DFT results

r2SCAN+D3(BJ) predicts that HfZrTaS<sub>6</sub> (P3m1) (under 1 GPa) has a volume change of -2.608 %. r2SCAN gives CaAgBi (P63mc) (at 4 GPa) a volume change of -6.779 %. r2SCAN gives Ge<sub>2</sub>HgS<sub>2</sub>Te (P-3m1) (under 1.5 GPa) a volume change of -2.180 %. rVV10 predicts that C<sub>26</sub>H<sub>28</sub>N<sub>4</sub>O<sub>2</sub> (P2<sub>1</sub>/c) (under 1 GPa) (remark: doubtful) has a volume change of -6.233 %. r2SCAN predicts that ZrPt<sub>6</sub>Cu (P4/mmm) (under 16 GPa) has a volume change of -5.580 %. r2SCAN gives Pt<sub>5</sub>ZnP (P4/mmm) (under 10 GPa) a volume change of -3.791 %. r2SCAN+rVV10 predicts that PbZnSSe (R3m) (under 2 GPa) has a volume change of -4.373 %. r2SCAN+D3(BJ) predicts that C<sub>3</sub>H<sub>20</sub>Cl<sub>2</sub>N<sub>2</sub>O<sub>5</sub>Pt (P-1) (under 1.5 GPa) (remark: doubtful: two programs disagree under rVV10) has a volume change of -7.384 %.